Computed values

Calculations on W_In with added H near the a-Al2O3/a-In3GaZn2O8 interface (0.3 angstroms inside the In3GaZn2O8 (amorphous) from interface 1) with TASK (remark: one site in one model; a metastable level in HSE06; the glass itself may hold the carrier; the same calculation in HSE06 missed its lab check) yield a transition level above valence band of amorphous In3GaZn2O8 (+4/+3) of 1.89 eV and a transition level above valence band of amorphous In3GaZn2O8 (+3/+2) of 0.87 eV. Calculations on H_i point defect near the interface of a-HfO2 on a-In3GaZn2O8 (0.6 Å inside a-HfO2 from interface 1, coordinated by 1 O (q = +1) or by 2 Hf and 1 Zn (q = -1)) with r²SCAN (remark: one site in one model; one charge is only metastable; the same calculation in HSE06 missed its lab check) yield a transition level above valence band of amorphous In3GaZn2O8 (+1/0) of 3.85 eV and a transition level above valence band of amorphous In3GaZn2O8 (+1/-1) of 2.22 eV.